First-principles data

[PET-OMat-S (machine-learned potential)] Co4NbV3 in I4/mmm: volume = 12 Å^3/atom
[r2SCAN meta-GGA] MgCdZnSe3 in P63mc: volume = 26 Å^3/atom
[PET-OMat-S (machine-learned potential)] ZrWO4 in Pc: volume = 12 Å^3/atom
[DFT (PBEsol)] NbTiO4 in I-4m2, uniaxial strain ε = -1% along [001]: volume = 12 Å^3/atom